Calculations on [Ga(CH2N5)(CH3N5)(OH)2(H2O)](aq) (trigonal bipyramidal, singlet, ligand bound by 2 ring N, protonated at ring N; ligand, in any protonation state: 5-aminotetrazolate) with B3LYP-D4/C-PCM with 12 explicit outer waters yield a Ga–N(ligand ring) bond length (mean) of 2.034 angstrom, a Ga–O(H) bond length (avg.) of 1.863 angstrom, a mean Ga–O(aqua) distance of 2.140 angstrom, a nHB donated to outer-shell waters of 4 and a total number of HBs accepted from the outer solvating waters of 7.